DFT results

crystal	space group	method	result
Nb<sub>6</sub>Mo<sub>5</sub>Rh	Immm	r2SCAN meta-GGA	first-neighbor distance r(Nb–Mo) 2.77 Å; first-neighbor distance r(Nb–Rh) 2.79 Å
AgCrMo<sub>2</sub>O<sub>8</sub>	P-3m1	r2SCAN+U	first-neighbor distance r(Mo–O) 1.72 Å; first-neighbor distance r(Cr–O) 1.96 Å; first-neighbor distance r(Ag–O) 2.54 Å
Co<sub>7</sub>Se<sub>8</sub>	P3<sub>1</sub>21	r2SCAN meta-GGA	first-neighbor distance r(Co–Se) 2.39 Å
Rb<sub>3</sub>LiV<sub>2</sub>Cl<sub>9</sub>	C2/m	r2SCAN+U+rVV10	first-neighbor distance r(V–Cl) 2.38 Å; first-neighbor distance r(Li–Cl) 2.52 Å; first-neighbor distance r(Rb–Cl) 3.45 Å
La<sub>2</sub>SnTe	R-3m	r2SCAN+rVV10	first-neighbor distance r(La–Sn) 3.22 Å; first-neighbor distance r(La–Te) 3.32 Å
ScAl<sub>3</sub>	P6<sub>3</sub>/mmc	r2SCAN meta-GGA	shortest Al–Al distance 2.76 Å; first-neighbor distance r(Sc–Al) 2.87 Å
Cs2Pu3O6	C2/m	r2SCAN+U	first-neighbor distance r(Pu–O) 2.24 Å; first-neighbor distance r(Cs–O) 3.13 Å
Ba<sub>2</sub>SrSbO<sub>6</sub>	R-3	r2SCAN meta-GGA	first-neighbor distance r(Sb–O) 1.99 Å; first-neighbor distance r(Sr–O) 2.42 Å; first-neighbor distance r(Ba–O) 2.73 Å
Y<sub>2</sub>Ni<sub>3</sub>AuSi<sub>4</sub>	P-4m2	r2SCAN meta-GGA	first-neighbor distance r(Ni–Si) 2.26 Å; first-neighbor distance r(Au–Si) 2.46 Å; first-neighbor distance r(Y–Si) 3.03 Å
GdAuSi	P6<sub>3</sub>/mmc	r2SCAN meta-GGA	first-neighbor distance r(Au–Si) 2.46 Å; first-neighbor distance r(Gd–Au) 3.19 Å
NiAuIn4	P4/mmm	r2SCAN meta-GGA	first-neighbor distance r(Ni–In) 2.68 Å; first-neighbor distance r(Au–In) 2.83 Å
C<sub>12</sub>H<sub>12</sub>GdNaO<sub>12</sub>	C222<sub>1</sub>	r2SCAN+rVV10	first-neighbor distance r(H–O) 0.97 Å; first-neighbor distance r(H–C) 1.08 Å; first-neighbor distance r(C–O) 1.25 Å; shortest C–C distance 1.38 Å; first-neighbor distance r(Gd–O) 2.31 Å; first-neighbor distance r(Na–O) 2.31 Å